BEEF-vdW predicts that triclinic GaAlAg2SSe3 (space group P1, #1) has a hole eff. mass (directional harmonic avg.) of 0.392 m_0 and a 50th-percentile optical transition energy of 5.045 eV.
HSE06 predicts that the (10-10) surface of hexagonal SnNi (space group P6_3/mmc, #194) (slab thickness = 13.6 Å) (remark: doubtful: it includes the strain energy of another functional's geometry) has a surface energy of 1.2 J/m^2.
HISS predicts that an atomically thin sheet of monoclinic Mo3S5Te (space group Cm, #8) (2-layer slab) has a computed direct band gap of 1.353 eV.
rev-vdW-DF2 predicts that a sheet of HfZrTi2S8 (space group C2/m) (2 layers) has a computed direct band gap of 0.379 eV.
BEEF-vdW predicts that a (101) film of BaCo2N2 (about 8 Å thick (on the ordered crystal's own axes)) has a computed bandgap energy of 0.0 eV.
r2SCAN gives the (010) surface of orthorhombic ZnCa3 (space group Pnma, #62) (slab thickness = 5.0 Å) a surface energy of 0.6 J/m^2.
optB88-vdW predicts that the (100) surface of tetragonal IrRu3Hf4 (space group I4/mmm, #139) (slab thickness = 11.4 Å) has a DOS within ~0.2 eV of EF of 0.517 states/eV per atom.
HSE06 predicts that a neutral aluminum vacancy (VAl) (next to 11 Al, 1 Cu, 1 Ir and 2 Pt) in orthorhombic Al8CuPt2Ir (space group C222, #21) (36-atom supercell, elemental reference states) (remark: doubtful: it includes the strain energy of another functional's geometry) has a defect formation energy of 1.5 eV.
AM05 gives hafnium at the bismuth position (HfBi) (site 2 of 2) in tetragonal Bi2O2ClBr (space group P4mm, #99) (1/8 substitution) (remark: doubtful: it includes the strain energy of another functional's geometry) a substitutional energy of -3.3 eV.
mTASK gives the (010) surface of orthorhombic Ag2GeSSe2 (space group Cmc2_1, #36) (slab thickness = 10.7 Å) an electron affinity of 3.9 eV.
PET-OMAD-S (machine-learned potential) predicts that neutral hydrogen in an interstitial position (H_i) in rhombohedral MoW4Ta2 (space group R-3m, #166) (28-atom supercell, elemental reference states) has a defect formation energy of 0.2 eV.
r2SCAN predicts that rhombohedral MoLuN3 (space group R3c, #161) has a formation energy of -1.1 eV atom⁻¹.
r2SCAN gives silicon at the phosphorus position (SiP) in hexagonal Ca3Sr3As4P2 (space group P-62m, #189) (1/6 substitution) a lattice parameter along the a axis of 7.991 Å, a cell parameter along the c axis of 6.094 Å, an avg. dopant–NN distance of 2.353 Å and a relative variation of the volume per atom of 0.714 %.
PBEsol predicts that TaTi2O6 (space group P-31m) has a K0 of 246 GPa.
PBEsol predicts that CeNiAs (space group P-6m2) has a lattice parameter along the a axis of 4.057 Å and a cell parameter along the c axis of 3.882 Å.
HISS+SOC predicts that a (100) film of TlHBr2 (about 7 Å thick (on the ordered crystal's own axes), with Cl for the outermost Br) has a computed direct band gap of 3.688 eV.
rev-vdW-DF2 gives the (11-20) surface of Ta3W2Mo (space group P3m1) (9.1 Å film) (remark: doubtful: it includes the strain energy of another functional's geometry) a surface energy of 3.1 J/m^2.
HSE06 gives a (110) film of Mg2Sc2MnS6 (about 10 Å thick (on the ordered crystal's own axes), with O for the outermost S) a magnetic moment of 0.5 Bohr magnetons per atom.
HSE06+D3(BJ) gives neutral interstitial tungsten (W_i) in monoclinic W3TaS7Se (space group Cm, #8) (24-site supercell) (remark: doubtful: the average over energy may be far from the value at the Fermi level itself, and can even change the other way) a DOS within ~0.4 eV of EF of 0.070 states/eV per atom.
PBEsol predicts that the (11-20) surface of rhombohedral Cd2Mg2S3Te (space group R3m, #160) (slab thickness = 6.3 Å) has a VBM depth below vacuum of 5.7 eV.
PBEsol gives monoclinic CrMg3N4 (space group C2/m, #12) a computed bandgap energy of 1.0 eV.
PET-OMat-S (machine-learned potential) gives trigonal Co5Fe3 (space group P3m1, #156) a K0 of 105 GPa.
r2SCAN gives the (100) surface of monoclinic Zn6Ir3Mg2 (space group C2/m, #12) (slab thickness = 8.6 Å) a surface energy of 1.5 J/m^2.
PET-OMat-S (machine-learned potential) gives the (101) surface of tetragonal Sn2Rh (space group I4/mcm, #140) (slab thickness = 6.4 Å) a surface energy of 0.8 J/m^2.